1. neutral P atom interacting with a neutral Au atom in vacuum, lowest electronic state found, relative to the separate atoms: scalar-relativistic PBE0 (remark: not checked against measurements) interaction energy (0.25 Å apart) 10944.5 eV, interaction energy (0.3 Å apart) 7005.3 eV, interaction energy (0.35 Å apart) 4710.3 eV, interaction energy (0.4 Å apart) 3275.4 eV, interaction energy (0.45 Å apart) 2323.5 eV, interaction energy (0.5 Å apart) 1680.1 eV
2. neutral S atom interacting with a neutral Hf atom in vacuum, lowest electronic state found, relative to the separate atoms: scalar-relativistic MP2 (remark: not checked against measurements) interaction energy (0.45 Å apart) 2225.8 eV, interaction energy (0.5 Å apart) 1594.2 eV, interaction energy (0.6 Å apart) 863.4 eV, interaction energy (0.7 Å apart) 506.1 eV, interaction energy (0.8 Å apart) 311.9 eV
3. neutral Ga atom interacting with a neutral Sb atom in vacuum, lowest electronic state found, relative to the separate atoms: scalar-relativistic ωB97M-V (remark: not checked against measurements) interaction energy (0.7 Å apart) 752.3 eV, interaction energy (0.8 Å apart) 461.2 eV, interaction energy (0.9 Å apart) 281.2 eV, interaction energy (1 Å apart) 171.9 eV, interaction energy (1.1 Å apart) 106.8 eV, interaction energy (1.2 Å apart) 67.56 eV
4. an isolated pair of neutral H and Na atoms, lowest electronic state found, relative to the separate atoms: scalar-relativistic CCSD(T) (remark: not checked against measurements) interaction energy (1.2 Å apart) 0.754 eV, interaction energy (1.3 Å apart) -0.233 eV, interaction energy (1.4 Å apart) -0.923 eV
5. neutral Sr atom interacting with a neutral Ag atom in vacuum, lowest electronic state found, relative to the separate atoms: scalar-relativistic Hartree-Fock (remark: not checked against measurements) interaction energy (1.3 Å apart) 57.19 eV, interaction energy (1.4 Å apart) 38.80 eV, interaction energy (1.5 Å apart) 26.61 eV, interaction energy (1.6 Å apart) 18.46 eV, interaction energy (1.8 Å apart) 9.215 eV, interaction energy (2 Å apart) 4.751 eV
6. neutral As atom interacting with a neutral Br atom in vacuum, lowest electronic state found, relative to the separate atoms: scalar-relativistic CCSD(T) (remark: not checked against measurements) interaction energy (2 Å apart) -1.583 eV, interaction energy (2.2 Å apart) -2.450 eV
7. an isolated pair of neutral N and Sb atoms, lowest electronic state found, relative to the separate atoms: scalar-relativistic PBE0 (remark: not checked against measurements) interaction energy (0.15 Å apart) 11632.6 eV, interaction energy (0.2 Å apart) 6752.1 eV, interaction energy (0.25 Å apart) 4184.3 eV, interaction energy (0.3 Å apart) 2746.0 eV, interaction energy (0.35 Å apart) 1902.9 eV, interaction energy (0.4 Å apart) 1375.2 eV
8. neutral Ga atom interacting with a neutral Sr atom in vacuum, lowest electronic state found, relative to the separate atoms: scalar-relativistic CCSD(T) (remark: not checked against measurements) interaction energy (0.4 Å apart) 3588.2 eV, interaction energy (0.45 Å apart) 2557.3 eV, interaction energy (0.5 Å apart) 1873.8 eV, interaction energy (0.6 Å apart) 1062.1 eV, interaction energy (0.7 Å apart) 585.6 eV, interaction energy (0.8 Å apart) 343.6 eV
9. an isolated pair of neutral K and Os atoms, lowest electronic state found, relative to the separate atoms: scalar-relativistic MP2 (remark: not checked against measurements; lacks spin-orbit coupling, which matters here) interaction energy (1 Å apart) 138.7 eV, interaction energy (1.1 Å apart) 87.24 eV, interaction energy (1.2 Å apart) 55.70 eV, interaction energy (1.3 Å apart) 35.73 eV, interaction energy (1.4 Å apart) 22.88 eV, interaction energy (1.5 Å apart) 14.18 eV
10. neutral H atom interacting with a neutral Ti atom in vacuum, lowest electronic state found, relative to the separate atoms: scalar-relativistic PBE0 (remark: not checked against measurements) interaction energy (0.6 Å apart) 38.50 eV, interaction energy (0.7 Å apart) 22.77 eV, interaction energy (0.8 Å apart) 13.80 eV, interaction energy (0.9 Å apart) 8.298 eV, interaction energy (1 Å apart) 4.698 eV, interaction energy (1.1 Å apart) 2.184 eV
11. neutral H atom interacting with a neutral Xe atom in vacuum, lowest electronic state found, relative to the separate atoms: scalar-relativistic PBE0 (remark: not checked against measurements) interaction energy (0.6 Å apart) 85.99 eV, interaction energy (0.7 Å apart) 54.80 eV, interaction energy (0.8 Å apart) 35.38 eV, interaction energy (0.9 Å apart) 23.12 eV, interaction energy (1 Å apart) 15.43 eV, interaction energy (1.1 Å apart) 10.55 eV
12. neutral As atom interacting with a neutral Rb atom in vacuum, lowest electronic state found, relative to the separate atoms: scalar-relativistic MP2 (remark: not checked against measurements) interaction energy (0.9 Å apart) 234.3 eV, interaction energy (1 Å apart) 155.0 eV, interaction energy (1.1 Å apart) 104.2 eV, interaction energy (1.2 Å apart) 70.32 eV, interaction energy (1.3 Å apart) 47.50 eV, interaction energy (1.4 Å apart) 32.13 eV